{"formula": "AuO2", "sg": "Fm-3m", "xc": "PBEsol", "formation enthalpy [eV atom⁻¹]": 0.41}
{"formula": "SnPb3Se3Te", "sg": "Pm", "xc": "GLLB-SC", "hole effective mass mh* harmonically averaged over directions [mₑ]": 0.153}
{"formula": "LuTaO4", "sg": "Pmn21", "xc": "SevenNet-0 (machine-learned potential)", "formation enthalpy [eV atom⁻¹]": -3.22}
{"formula": "HfNbSe₄", "case": "nanosheet", "xc": "PBEsol", "formation enthalpy [eV atom⁻¹]": -1.03}
{"formula": "antimony telluride", "sg": "R3̄m", "case": "under biaxial strain of -1.5% in the (0001) plane", "xc": "LDA", "lowest optical-branch frequency at the BZ center (negative for an imaginary mode) [1/cm]": 56.86}
{"formula": "TiSnS4", "sg": "P-3m1", "case": "+2.4% biaxial strain in the (0001) plane", "xc": "PBE+D3(BJ)", "remark": "without LO-TO splitting", "highest phonon wavenumber at q = 0 (without LO–TO splitting) [1/cm]": 355}
{"formula": "PtPdBr₈", "sg": "Imm2", "xc": "PBE", "N(E) within ~0.2 eV of EF [states/eV per atom]": 0.884}
{"formula": "RuNiSi₄", "sg": "P4/mmm", "xc": "LAK", "cell volume per atom [Å³ per atom]": 14.1}